Within r2SCAN, Nb5Rh3 [P6_3/mcm] is found to have a mass per unit volume of 9.48 g/cm3, an atomization energy per atom of 6.29 eV per atom and a density of states at the Fermi energy of 1.372 per eV per atom. Within r2SCAN, La5Pd2Sb [I4/mcm] is found to have a compression modulus of 52 GPa. A single tungsten impurity atom in Ta4SiC2 [Cmcm] was studied in r2SCAN, where its enthalpy of solution of W equals 0.19 eV, its W dissolution enthalpy under solute-saturated conditions equals 0.68 eV and its V(cell with one W solute) − V(pristine cell) equals -2.3 Å3. Within r²SCAN+rVV10, the (331) surface of Zr6Pd7Al16 [Fm-3m] is found to have a specific surface energy of 2.02 J m⁻². MnGe15Te8Se8 [P1] was studied in r2SCAN, where its largest local moment equals 4.34 μ_B, its μ_0M_s equals 0.00 T and its energetic preference for ferromagnetism over the lowest-lying alternative ordering equals -2 meV per magnetic atom. Within HSE06, Y2HfO5 [Pnma] is found to have a theoretical VBM–CBM gap of 5.32 eV. Within r²SCAN+rVV10, VSe5 (021) [Cmcm] is found to have a specific surface energy of 0.29 J m⁻². Sr2MgGe2O7 melilite was studied in r2SCAN, where its electronic part of the relative permittivity at the r²SCAN level equals 2.91. Ni8MnRh15O32 [P1] was studied in HSE06, where its mass per unit volume equals 7.05 g/cm3 and its formation energy with respect to competing phases equals 4 meV per atom. ScRu2Sb [Fm-3m] was studied in r²SCAN+rVV10, where its heat of formation equals -0.67 eV per atom. Within r²SCAN+rVV10, LaBiOSe2 [P4/nmm] is found to have a theoretical VBM–CBM gap of 0.87 eV. Within r2SCAN, A15 Ta3Sn (spin-paired calculation) is found to have a shear elastic modulus of 37.6 GPa and a Young's modulus (Y) of 106 GPa.